We ran hybrid DFT (HSE06) on a (110) slab of stannite-type SnFeCu2Se4 (outermost layer Se, subsurface 2 Cu, from the bulk band edges) and found that its ionization potential is 5.9 eV. We ran r2SCAN+rVV10 with HSE06 band edges on P_S in SiS2 in P21/c, #14 (4e site at (0.25, 0.14, 0.49), most favorable growth conditions for the defect) and found that its formation energy with Fermi level in mid gap is 1.28 eV. We ran r2SCAN with HSE06 band edges on O vacancy in Sr3CaO4 in Cmmm (site 4i at 0 0.26 0) (remark: further charges may be stable) and found that its unpaired electrons (charge +2) is 0.00, its unpaired electrons (charge +1) is 1 and its unpaired electrons (charge 0) is 0.00. We ran r2SCAN with HSE06 band edges on La_Bi in Bi2P4O13 in C2/c, #15 (at the chemical potential limit most favorable to the defect) (remark: further charges may be stable) and found that its formation energy with Fermi level in mid gap is 0.04 eV.